According to PBEsol, Cu$_3$MgBa$_2$Sb$_2$P$_2$ (#6) ((2,2) superlattice) has a formation energy of -0.59 eV/atom.

According to r2SCAN, Ce$_2$Se$_2$BrCl (#115) ((1,1) superlattice) has a density of states within about 0.4 eV of the Fermi level of 0.974 states/eV per atom, a spin polarisation near the Fermi level of 99.87 % and a largest spin moment on one atom of 0.989 μB.

According to PBEsol, GaAlFe$_2$Co$_4$ (#123) ((1,1) superlattice) has a volume of 11.1 Å³/atom.

According to PET-OMat-S (machine-learned potential), CuAl2-type NiTa$_2$ has a formation energy of -0.24 eV/atom.

According to PET-MAD-S 1.6 (machine-learned potential), HfBiSb (Pma2) (2 + 2 superlattice) has a formation energy of -0.23 eV/atom.

According to PBEsol, HfZnO$_3$ (#161) has an electron effective mass of 0.39 m_e.

According to PET-MAD-S 1.6 (machine-learned potential), La4GeSi3 (Pmm2) has a volume of 25.8 Å³/atom.

At the r²SCAN+D3(BJ) level, 1T-tantalum(IV) sulfide shows a formation energy of -1.26 eV/atom. Experimentally, TaS2 (phase not stated) has a formation enthalpy of -84.6 kcal/mol (298 K).

According to PBEsol, Mg$_4$Ca$_2$Se$_3$S$_3$ (#10) ((1,1) superlattice) has a hole mass (harmonic mean over directions) of 0.429 m_e.

According to PBEsol, BaPdAgBiSb (Pma2) (2 + 2 superlattice) has a density of states within about 0.4 eV of the Fermi level of 0.391 states/eV per atom.

At the r²SCAN+D3(BJ) level, WMo$_3$Te$_2$S$_2$Se$_4$ (#6) ((2,2) superlattice) shows a volume of 21.2 Å³/atom.

At the PET-OMat-S (machine-learned potential) level, ordered Mo$_{0.5}$W$_{0.5}$Fe$_3$ (#12) ((2,2) superlattice) shows a formation energy of 0.06 eV/atom.

At the MS1 level, Al$_2$ZnLaGe (#107) shows a calculated band gap of 0.00 eV.

According to r2SCAN, Mg3Cd3SeSTe4 (Cm, no. 8) ((2,2) superlattice) has a volume of 31.1 Å³/atom.

At the SevenNet-l3i5 (machine-learned potential) level, GaAlCu$_2$O$_4$ (#13) ((2,2) superlattice) shows a formation energy of -1.70 eV/atom.

According to AM05, InAu$_2$Zr$_3$ (#123) has a density of states within about 0.4 eV of the Fermi level of 0.910 states/eV per atom.